Computed values

Q: What does DFT (PBEsol) give for a neutral bismuth-on-gold antisite defect (BiAu) in Ca-Au-Bi compound CaAuBi$_{2}$ (space group P4/nmm) (32-atom supercell)?
A: The DOS near E$_{F}$ (about ±0.4 eV) is 0.507 states/eV per atom.

Q: What does DFT (r2SCAN) give for platinum incorporated on the copper sublattice (PtCu) in Cu3Au-type PdCu$_{3}$ (1 out of 24)?
A: The DOS near E$_{F}$ (about ±0.4 eV) is 0.390 states/eV per atom.